DFT results

At the r²SCAN level, Hg₈S₆TeSe (space group Pm, No. 6) (remark: doubtful) shows an E_form of -0.19 eV atom⁻¹. According to r²SCAN, MnNi2O4 (space group Fd-3m) (remark: doubtful: two programs disagree under PBEsol) has a N(E) within ~0.4 eV of E_F of 0.425 states/eV per atom and a maximum local spin moment of 3.662 Bohr magnetons. At the r²SCAN level, Y₈InSe₄ (space group I4/m, No. 87) shows an E_form of -1.29 eV atom⁻¹. At the HSE06 level, the (11-20) surface plane of BaCeN₂ (space group P6₃/mmc, No. 194) (5.5 Å film) shows an ionisation energy of 2.07 eV. At the r²SCAN level, a neutral Cd interstitial in ilmenite CdSnO3 (space group R-3) (40-atom cell, from the pure elements) (remark: doubtful: the cell, or its vacuum, may be too small for this result) shows a formation enthalpy of 3.12 eV. At the PBEsol level, the (101) surface plane of V₈Au (space group I4/mmm, No. 139) (11.6 Å film) shows a work function of 3.82 eV. At the r²SCAN level, the (110) surface of Sc5RuAu4 (space group P4/mmm) (9.3 Å film) shows a ⟨d_NN⟩ of 2.782 Å, a separation of the film's two opposite outermost atomic planes of 7.400 Å and a minimum distance between any two atoms of 2.606 Å. At the LDA level, the In_Sn defect (site 1 of 2) in Cd₃Sn₄HgTe₈ (space group C2/m, No. 12) (1 in 8) (remark: doubtful: it includes the strain energy of another functional's geometry) shows a substitution energy of -0.30 eV. At the LDA (VWN) level, Cu₂HfSe₂S (space group P2₁/m, No. 11) (remark: doubtful: it includes the strain energy of another functional's geometry) shows a mixing enthalpy with respect to P21/m Cu₂HfS₃ and P21/m Cu₂HfSe₃ of -9.500 meV atom⁻¹. At the HSE06 level, the (110) surface plane of cesium hexachloroselenate (Cs₂SeCl₆) (space group Fm-3m, No. 225) (14.5 Å film) shows an E_surf of 0.08 J/m2. At the HSE06 level, the neutral V_Ge defect (site 5 of 7) in Ge₇C (space group Imm2, No. 44) (32-atom cell) shows a theoretical ε(lowest unoccupied) − ε(highest occupied) of 0.000 eV. According to HSE06, the (100) surface plane of Ni₇In₃ (space group C2/m, No. 12) (13.0 Å film) (remark: doubtful: it includes the strain energy of another functional's geometry) has an E_surf of 1.50 J/m2.